DFT results

Within DFT-r2SCAN, CoNiAgIr (Pmm2) is found to have an electronic DOS in a window of about ±0.2 eV centered on the Fermi energy of 0.907 states/eV per atom, an avg. Fermi velocity vF of 2.744 10⁵ m/s, a spin polarisation of the electronic states near the Fermi level of -53.75 % and a maximum atom-resolved spin moment of 2.149 μB. Within optB88-vdW, orthorhombic Al3Ni2 (Immm) ((100) biaxial strain, ε = +2%) is found to have an electronic DOS in a window of about ±0.2 eV centered on the Fermi energy of 0.433 states/eV per atom. Within SCAN, monoclinic WTiSiGe3 (C2) is found to have an electronic DOS in a window of about ±0.2 eV centered on the Fermi energy of 0.355 states/eV per atom. Within DFT-r2SCAN, cubic Re (Pm-3n) is found to have an electronic DOS in a window of about ±0.2 eV centered on the Fermi energy of 1.005 states/eV per atom. AgTaNbMo3 (Cmm2) was studied in DFT-PBEsol, where its electronic DOS in a window of about ±0.2 eV centered on the Fermi energy equals 0.765 states/eV per atom, its Hill-averaged shear modulus GH equals 47.34 GPa, its Young's modulus (Voigt–Reuss–Hill average) equals 132.3 GPa, its Drude plasma energy ħω_p averaged over directions equals 6.079 eV, its orientation-averaged ρλ product equals 7.811 10⁻¹⁶ Ω m² and its Poisson's ratio (Hill) equals 0.397. Within DFT-PBEsol, tetragonal V3Ta5 (P4/mmm) is found to have an electronic DOS in a window of about ±0.2 eV centered on the Fermi energy of 1.562 states/eV per atom, a Hill-averaged shear modulus GH of 50.75 GPa, a Young's modulus (Voigt–Reuss–Hill average) of 140.5 GPa, an elastic modulus C11 of 280.5 GPa, an elastic modulus C12 of 160.0 GPa and an elastic modulus C13 of 161.4 GPa. Within DFT-r2SCAN, tetragonal CaPdAuP2 (I-4m2) is found to have an electronic DOS in a window of about ±0.2 eV centered on the Fermi energy of 0.233 states/eV per atom, a Drude plasma energy ħω_p averaged over directions of 4.407 eV, an ωp (basal plane) of 4.200 eV, a free-carrier plasma energy in the c direction of 4.796 eV, an orientation-averaged ρλ product of 19.53 10⁻¹⁶ Ω m² and a basal-plane resistivity scaling figure of merit (ρ0λ) of 21.09 10⁻¹⁶ Ω m². tetragonal CoAlGe (P4/nmm) ((110) biaxial strain, ε = +1%) was studied in DFT-PBEsol, where its electronic DOS in a window of about ±0.2 eV centered on the Fermi energy equals 0.470 states/eV per atom, its spin polarisation of the electronic states near the Fermi level equals 23.76 %, its maximum atom-resolved spin moment equals 0.389 μB, its strain energy equals 2.300 meV per atom and its mean in-plane stress σ∥ (positive = tensile) equals 2.723 GPa. L12 ZrRh3 was studied in DFT-r2SCAN, where its electronic DOS in a window of about ±0.2 eV centered on the Fermi energy equals 0.808 states/eV per atom and its avg. Fermi velocity vF equals 4.698 10⁵ m/s. Within DFT-PBEsol, tetragonal ZrAg2Ga (I4/mmm) is found to have an electronic DOS in a window of about ±0.2 eV centered on the Fermi energy of 0.487 states/eV per atom, an avg. Fermi velocity vF of 4.633 10⁵ m/s, a Hill-averaged shear modulus GH of 25.32 GPa, a Young's modulus (Voigt–Reuss–Hill average) of 70.94 GPa, an elastic modulus C11 of 153.8 GPa and an elastic modulus C12 of 103.2 GPa. Within r2SCAN+SOC, cubic Y2CuAu (Fm-3m) is found to have an electronic DOS in a window of about ±0.2 eV centered on the Fermi energy of 0.482 states/eV per atom. tetragonal Ag2CuAsTe4 (I-4) was studied in r2SCAN+D3(BJ)-ATM+SOC, where its electronic DOS in a window of about ±0.2 eV centered on the Fermi energy equals 0.203 states/eV per atom. Within optB86b-vdW, AlGe (Cm) is found to have an electronic DOS in a window of about ±0.2 eV centered on the Fermi energy of 0.225 states/eV per atom and an avg. Fermi velocity vF of 9.771 10⁵ m/s. Pt3Ni2Au (P4/mmm) was studied in DFT-r2SCAN, where its electronic DOS in a window of about ±0.2 eV centered on the Fermi energy equals 0.832 states/eV per atom, its spin polarisation of the electronic states near the Fermi level equals -58.84 % and its maximum atom-resolved spin moment equals 1.028 μB. Within DFT-HSE06, tetragonal ZrAg5 (P4/mmm) is found to have an electronic DOS in a window of about ±0.2 eV centered on the Fermi energy of 0.468 states/eV per atom. Rh2PtSn (P4/mmm) was studied in DFT-r2SCAN, where its electronic DOS in a window of about ±0.2 eV centered on the Fermi energy equals 0.723 states/eV per atom, its avg. Fermi velocity vF equals 3.977 10⁵ m/s, its Drude plasma energy ħω_p averaged over directions equals 4.809 eV, its ωp (basal plane) equals 4.615 eV, its free-carrier plasma energy in the c direction equals 5.176 eV and its orientation-averaged ρλ product equals 9.525 10⁻¹⁶ Ω m². Within DFT-r2SCAN, rhombohedral NaRhF6 (R-3) ((0001) biaxial strain, ε = -2.4%) is found to have an electronic DOS in a window of about ±0.2 eV centered on the Fermi energy of 0.676 states/eV per atom, a spin polarisation of the electronic states near the Fermi level of -100 % and a maximum atom-resolved spin moment of 1.097 μB. La2GaAl2Ge (P-6m2) was studied in DFT-r2SCAN, where its electronic DOS in a window of about ±0.2 eV centered on the Fermi energy equals 0.402 states/eV per atom. Within r2SCAN+D3(BJ), monoclinic Pt2SSe3 (Cm) is found to have an electronic DOS in a window of about ±0.2 eV centered on the Fermi energy of 0.056 states/eV per atom. tetragonal HfTa2Mo (P4/mmm) (constrained to the TiTa2Mo lattice) was studied in DFT-r2SCAN, where its electronic DOS in a window of about ±0.2 eV centered on the Fermi energy equals 1.154 states/eV per atom, its avg. Fermi velocity vF equals 4.593 10⁵ m/s, its Drude plasma energy ħω_p averaged over directions equals 6.993 eV, its ωp (basal plane) equals 7.441 eV, its free-carrier plasma energy in the c direction equals 5.999 eV and its orientation-averaged ρλ product equals 5.673 10⁻¹⁶ Ω m². Within PBEsol+SOC, GdAu2Si2 (I4/mmm) is found to have an electronic DOS in a window of about ±0.2 eV centered on the Fermi energy of 0.402 states/eV per atom, a maximum atom-resolved spin moment of 6.696 μB and a maximum absolute site-resolved orbital moment m_orb of 0.131 μB. tetragonal CeCuOSe (P4/nmm) was studied in DFT-PBEsol, where its electronic DOS in a window of about ±0.2 eV centered on the Fermi energy equals 1.553 states/eV per atom, its spin polarisation of the electronic states near the Fermi level equals 97.26 %, its Hill-averaged shear modulus GH equals 39.50 GPa, its Young's modulus (Voigt–Reuss–Hill average) equals 102.7 GPa, its elastic modulus C11 equals 169.2 GPa and its elastic modulus C12 equals 49.25 GPa. tetragonal NbRh2Hg (I4/mmm) ((001) in-plane biaxial strain of +2%, no out-of-plane cell relaxation) was studied in DFT-HSE06, where its electronic DOS in a window of about ±0.2 eV centered on the Fermi energy equals 0.357 states/eV per atom, its avg. Fermi velocity vF equals 6.448 10⁵ m/s, its strain energy equals 17.27 meV per atom and its mean in-plane stress σ∥ (positive = tensile) equals 8.310 GPa. tetragonal MoTiAl2 (P4/mmm) was studied in r2SCAN+SOC, where its electronic DOS in a window of about ±0.2 eV centered on the Fermi energy equals 0.575 states/eV per atom.